DFT results

Calculations on interstitial Co adjacent to B at a substitutional site (Co(i)–B(Si)) in c-Si (charge 0, spin 1, about C3v symmetry, nucleus: Si with 4 Si at 2.35 to 2.37 Å, 4.63 Å from the atom with the most spin, mean of 3 alike) with DD-PBE0 on HSE06 geometries yield a N↑ − N↓ in the atom's Voronoi cell of 0.012 electrons.